DFT results

PET-MAD (a learned potential) gives Ge migration along Si²⁺–O–Si⁴⁺ at a rough Si(001)/SiO2 interface (across 15, Si–O–Si bond angle 142°) an energy change in the hop of 0.689 eV and a migration barrier of 1.79 eV.
the mean of r2SCAN and BEEF-vdW gives an O adlayer on a monolayer V film on the Mo(110) substrate a O adsorption energy at 1/4 ML of -5.34 eV, a O adsorption energy from 1/4 to 1/2 ML of -4.84 eV, a O adsorption energy from 1/2 to 1 ML of -3.97 eV, a change in work function at 1/4 ML of -0.01 eV, a upright O vibration at 1/4 ML of 474 cm⁻¹ and an energy of swapping the top two layers under oxygen of 0.39 eV/atom.
the mean of r2SCAN and BEEF-vdW predicts that O* on the Tc monolayer of Tc/Ir/Re(0001) with +6% applied strain has a O adsorption energy at 1/4 ML of -4.10 eV, a O adsorption energy from 1/4 to 1/2 ML of -3.65 eV, a O adsorption energy from 1/2 to 1 ML of -3.19 eV, a change in work function at 1/4 ML of 0.11 eV, a upright O vibration at 1/4 ML of 434 cm⁻¹ and an energy of swapping the top two layers under oxygen of 0.60 eV/atom.
PET-MAD (a learned potential) predicts that O/Pt(111) (ε = +2%, 10 L O2 dosed at 450 K) has an adsorption energy of the last O atoms of -1.22 eV and a mean O adsorption energy of -1.83 eV.
r2SCAN (VASP, relaxed) gives phosphorus replacing silicon at site 3, surrounded by 3 Ti, 1 Ge and 2 Si, in an amorphous Ti0.50(Si,Ge)0.50 film contacting Si0.5Ge0.5 (sample 17) a segregation energy from the bulk of -0.919 eV, a shift of the electron barrier of -0.0118 eV and a volume added by the dopant of -2.34 Å³.
r2SCAN (VASP, relaxed, k points: 4) gives Ga for Si in plane 4 (site 1, with 2 Ge and 2 Si as neighbours) at a contact of amorphous Ti0.50(Si,Ge)0.50 on Si0.5Ge0.5, sample 1 a segregation energy from the bulk of -0.126 eV, a shift of the electron barrier of 0.733 eV and a volume added by the dopant of 1.62 Å³.
PET-MAD (a learned potential) predicts that a -2.5%-strained thorium (111) surface with adsorbed O atoms has a O adsorption energy at 1/4 ML of -6.15 eV, a O adsorption energy from 1/4 to 1/2 ML of -6.30 eV, a O adsorption energy from 1/2 to 1 ML of -6.25 eV and a upright O vibration at 1/4 ML of 364 cm⁻¹.
r2SCAN (VASP, four layers) predicts that a -3%-strained nickel (111) surface with adsorbed O atoms has a O adsorption energy at 1/4 ML of -2.42 eV, a O adsorption energy from 1/4 to 1/2 ML of -1.23 eV, a O adsorption energy from 1/2 to 1 ML of 0.545 eV and a change in work function at 1/4 ML of 0.96 eV.
PET-MAD (a learned potential) gives the elementary diffusion step of Pb across the O–Ge–O unit, with Si(IV) replaced by Ge, at the SiO2-on-Si(001) boundary (structural model A, around site 1, 118° and 132° Si–O–Si bridges) a formation energy relative to the atom in crystalline Si of 1.04 eV and an energy change in the hop of -0.628 eV.
PET-MAD (a learned potential) predicts that Pb making the Si(0)-Si(+3)-O diffusion jump at the (001)-oriented Si/SiO2 boundary subjected to +5.0% strain (structural model A, entry no. 1: 2.39 Å Si-Si bond, 118° Si-O-Si angle) has a formation energy relative to the atom in crystalline Si of 1.89 eV and an energy change in the hop of 0.978 eV.
r2SCAN (VASP, unrelaxed) gives S for Si in plane 1 (site 7, with 4 Ti and 3 Si as neighbours) at a contact of amorphous Ti0.50Si0.50 on Si, wide sample 4 a segregation energy from the bulk of -1.41 eV and a shift of the electron barrier of -0.0817 eV.
PET-MAD (a learned potential) predicts that Al hopping along O-Si⁴⁺-O at a Si(111)/SiO2 interface, model A (around 10: Si-O-Si 133° and 122°) has a formation energy relative to the atom in crystalline Si of 2.90 eV and an energy change in the hop of -0.508 eV.
PET-MAD (a learned potential) predicts that a (10-12) grain boundary in Ru with S in hole 2, in a 2-fold cell has a segregation energy per defect of -0.688 eV, a boundary energy of 0.417 J/m² and an excess volume of 0.454 Å.
PET-MAD (a learned potential) gives a (10-11) grain boundary in Ru with C in hole 2 and C for its tight atom a segregation energy per defect of -0.119 eV, a boundary energy of 0.11 J/m² and an excess volume of 0.984 Å.
DFT (r2SCAN) gives a Ru (10-15) grain boundary with O at interstitial site 2, substitutional C at the loose site and substitutional S at the tight site a segregation energy per defect of -1.32 eV, a boundary energy of -0.00021 J/m², an excess volume of 0.973 Å and a specific resistance of 0.9054 fΩ m².
DFT (r2SCAN) gives As for Si in plane 2 (site 7, with 2 Ti and 4 Si as neighbours) at a contact of amorphous Ti0.50Si0.50 on Si, wide sample 1 a volume added by the dopant of 4.15 Å³, an energy left once the dopant is taken out of -0.00024 eV and a volume change left once the dopant is taken out, in size of 0.099 Å³.
PET-MAD (a learned potential) predicts that the C-doped Cu Σ11(113) GB (interstitial site 1 plus loose substitutional site, 2× cell) has a segregation energy per defect of -0.703 eV, a boundary energy of -0.717 J/m² and an excess volume of 0.790 Å.
MP2 (PySCF) gives the insertion of N(NH2) into H3Ge-AsH2 a binding energy of the complex of 14.32 kJ/mol, an insertion barrier of 52.02 kJ/mol and a reaction energy of -160.59 kJ/mol.
hybrid DFT (HSE06) predicts that the Si(0)-Si(III)-O hop of Ga at the interface between (110)-oriented silicon and SiO2 (structural model E, entry 2, 2.30 Å Si-Si bond, 121° Si-O-Si angle, system charge +1) has a formation energy relative to the atom in crystalline Si and a host with the same charge of -0.905 eV, an energy change in the hop of -0.281 eV and a migration barrier of 0.219 eV.
HSE06 (PySCF) gives the insertion of AlCl into the H3Sn–PH2 bond a binding energy of the complex of 14.11 kJ/mol, an insertion barrier of 45.07 kJ/mol and a reaction energy of -116.80 kJ/mol.
LDA (SIESTA, unrelaxed, basis: double-ζ polarised) predicts that the (11-23) grain boundary of ruthenium has a specific resistance of 0.6329 fΩ m².
r2SCAN (our DFT code, on a learned potential's structure, mesh ang: 32) gives a Σ3(111) grain boundary in Cu with O in hole 1 and its roomy atom taken out and S for its tight atom, in a 4-fold cell a segregation energy per defect of -0.687 eV and a boundary energy of -0.625 J/m².
HSE06 + SOC gives the Ga-doped a-Ti0.50Ge0.50/Ge contact (sample 1, dopant on Ge site 7 in the film, coordination 7 Ti + 1 Ge) a segregation energy from the bulk of 0.17 eV and a shift of the electron barrier of 0.0212 eV.
DFT (r2SCAN) predicts that Rh Σ11(113) with P_i at GB site 2 has a segregation energy per defect of -0.779 eV, a boundary energy of -0.539 J/m², an excess volume of 1.18 Å and a specific resistance of 0.6154 fΩ m².